Calculated properties

InGaZnO$_{4}$ in a low-density amorphous state at 5.24 g/cm³, O atom (bonded to 1 In and 2 Ga; 3.35 Å from the defect) at interstitial H (charge -1; as a hydroxyl; nearest metals Ga at 2.5 Å, Ga at 2.7 Å, In at 2.7 Å, Ga at 3.3 Å and Zn at 3.3 Å) / LAK on r2SCAN geometries (remark: such values missed their lab check; a learned potential made the glass; metals trap two of the electrons, and in HSE06 such forms are almost never as stable as charge +1; includes a lasting rearrangement of the glass) / nuclear quadrupole coupling constant C_Q of ¹⁷O: 4.26 MHz